DFT results

r2SCAN run on LuMg2 Laves phase (10-10), 15.4 Å thick film finished: surface energy = 1.00 J/m2
r2SCAN run on Zn3YMg3 (0001) (P6_3/m, #176), 11.4 Å thick film finished: surface energy = 1.06 J/m2
SOGGA run on Ti2Rh3Cu (P-3m1), (10-10) surface, 3.7 Å film (remark: doubtful: it includes the strain energy of another functional's geometry) finished: surface energy = 2.65 J/m2
HSE12s run on Al3CuRu2 (100) (P4/nmm, #129), 6.3 Å thick film (remark: doubtful: it includes the strain energy of another functional's geometry) finished: surface energy = 2.04 J/m2
MACE-MPA-0 (machine-learned potential) run on Ni2Rh7 (10-10) (P-31m, #162), 7.9 Å thick film finished: surface energy = 2.23 J/m2
PET-MAD-S 1.6 (machine-learned potential) run on MoTa2O6 (001) (P4_2/mnm, #136), 17.0 Å thick film finished: surface energy = 2.37 J/m2
r2SCAN run on Ru2Zr3Si4 (010) (C2/m, #12), 6.0 Å thick film finished: surface energy = 2.13 J/m2
vdW-DF2 run on Pb6S2SeTe3 (010) (C2/m, #12), 19.7 Å thick film (remark: doubtful: it includes the strain energy of another functional's geometry) finished: surface energy = 0.35 J/m2
PET-MAD-S 1.6 (machine-learned potential) run on YTaN2 (Pnma), (010) surface, 8.0 Å film finished: surface energy = 2.16 J/m2
HSE06 run on ordered Ba0.25Sr0.75S (110) (P4/mmm, #123), 12.2 Å thick film finished: surface energy = 0.36 J/m2
r2SCAN+SOC run on AuRhNb (110) (I4mm, #107), 4.7 Å thick film finished: surface energy = 1.59 J/m2
HSE06 run on AlIn2Sb3 (010) (Imm2, #44), 13.5 Å thick film finished: surface energy = 0.44 J/m2
SevenNet-l3i5 (machine-learned potential) run on TaNbGe (Pnma), (001) surface, 16.9 Å film finished: surface energy = 1.83 J/m2
HSE06 run on ordered In0.5Al0.5As (11-20) (P3m1, #156), 12.4 Å thick film finished: surface energy = 0.54 J/m2
PET-OMAD-S (machine-learned potential) run on Al4PtCa (110) (Cmcm, #63), 8.1 Å thick film finished: surface energy = 1.21 J/m2
LDA run on MgZn2N2 (P-3m1), (11-20) surface, 8.3 Å film (remark: doubtful: it includes the strain energy of another functional's geometry) finished: surface energy = 1.96 J/m2
MACE-MPA-0 (machine-learned potential) run on Sc2CoGa (Fm-3m), (110) surface, 6.8 Å film (remark: not the ground state) finished: surface energy = 1.28 J/m2
PET-MAD-S 1.6 (machine-learned potential) run on ordered Ta2W2.5Mo0.5 (110) (P4/mmm, #123), 4.5 Å thick film finished: surface energy = 3.13 J/m2
r2SCAN+rVV10 run on Pb4MgS2Se3 (11-20) (R3m, #160), 8.3 Å thick film (remark: doubtful: the cells may differ in a second way, such as a distortion that only some of them made, so their differences needn't come from the stated change) finished: surface energy = 0.43 J/m2
HSE06 run on Ni8Nb (100) (I4/mmm, #139), 7.5 Å thick film (remark: doubtful: it includes the strain energy of another functional's geometry) finished: surface energy = 1.65 J/m2
PBEsol run on HgAg2SiS3Se (010) (Cm, #8), 3.9 Å thick film finished: surface energy = 0.44 J/m2
r2SCAN run on CdAg2GeS4 (100) (I-42m, #121), 13.9 Å thick film finished: surface energy = 0.69 J/m2
HSE06 run on MnCaSb2 (101) (P4/nmm, #129), 7.9 Å thick film (remark: not the ground state; doubtful: it includes the strain energy of another functional's geometry) finished: surface energy = 0.91 J/m2
r2SCAN run on Ti5Se4 (001) (I4/m, #87), 5.1 Å thick film finished: surface energy = 1.24 J/m2